First-principles data

With HSE06 hybrid DFT, we obtain for BaYAuSe3 (space group Cmcm) a net spin moment of 0.00 μB/atom.

With HSEsol, we obtain for tetragonal thallium mercury bromide Tl3HgBr5 (space group I4/mcm) a net spin moment of 0.00 μB/atom.

Calculations on orthorhombic La-Ni compound La3Ni (space group Pnma) with r2SCAN meta-GGA (remark: the magnetic order is undecided) yield a net spin moment of 0.09 μB/atom.

Calculations on tetragonal Nd3Si6N11 (space group P4bm) with r2SCAN meta-GGA (remark: 4f moments left out) yield a net spin moment of 0.00 μB/atom.

Calculations on orthorhombic Ag-Tl-In compound Ag5TlIn7 (space group Imm2) with r2SCAN meta-GGA yield a net spin moment of 0.00 μB/atom.

With HSE06 hybrid DFT, we obtain for tetragonal hafnium titanium oxide Hf3TiO8 (space group I-42m) a net spin moment of 0.00 μB/atom.

Calculations on cubic vanadium gold silicide V6AuSi (space group Pm-3) with r2SCAN+rVV10 (remark: the magnetic order is undecided) yield a net spin moment of 0.40 μB/atom.

With r2SCAN meta-GGA, we obtain for monoclinic Y-Pt-Ga compound Y2PtGa3 (space group Cm) a net spin moment of 0.00 μB/atom.

Calculations on orthorhombic LaSI (space group Pbca) with r2SCAN meta-GGA yield a net spin moment of 0.00 μB/atom.

With r2SCAN+D4, we obtain for Gd2SeBr2 (space group R-3m) a net spin moment of 0.00 μB/atom.

With B3LYP, we obtain for tetragonal CaCu7P8N16 (space group I-4) a net spin moment of 0.00 μB/atom.

With r2SCAN meta-GGA, we obtain for orthorhombic Bi2(SeO3)3 (space group Pnma) a net spin moment of 0.00 μB/atom.

Calculations on orthorhombic calcium platinum nitride Ca2PtN2 (space group Immm) with r2SCAN+rVV10 yield a net spin moment of 0.00 μB/atom.

Calculations on rhombohedral CaSn(BO3)2 (space group R-3) with r2SCAN meta-GGA yield a net spin moment of 0.00 μB/atom.

Calculations on triclinic La2Mn6Rh7WO24 (space group P-1) with HSE06 hybrid DFT yield a net spin moment of 0.17 μB/atom.

With HSE06 hybrid DFT, we obtain for monoclinic silver tantalum telluride AgTa2Te4 (space group Pm) a net spin moment of 0.00 μB/atom.

With r2SCAN+U, we obtain for monoclinic magnesium vanadium oxide Mg8V5O16 (space group C2/m) (remark: the magnetic order is undecided) a net spin moment of 0.00 μB/atom.

Calculations on MnNi2 (space group P4/mmm) with r2SCAN meta-GGA yield a net spin moment of 0.97 μB/atom.

Calculations on triclinic NaAg15Al16Te8Se24 (space group P1) with HSEsol yield a net spin moment of 0.00 μB/atom.

With HSE06 hybrid DFT, we obtain for orthorhombic BaCu6Ge2S8 (space group Pbcm) a net spin moment of 0.00 μB/atom.

With r2SCAN+rVV10, we obtain for tetragonal NdAsO4 (space group I4_1/amd) (remark: 4f moments left out) a net spin moment of 0.00 μB/atom.

Calculations on tetragonal sodium silver fluoride NaAg4F5 (space group I4/m) with r2SCAN meta-GGA yield a net spin moment of 0.00 μB/atom.

With HSE06 hybrid DFT, we obtain for Ca4Zr4Ge7O24(CO4) (space group P1) a net spin moment of 0.00 μB/atom.

Calculations on cubic mercury aluminum sulfide HgAl2S4 (space group Fd-3m) with r2SCAN meta-GGA yield a net spin moment of 0.00 μB/atom.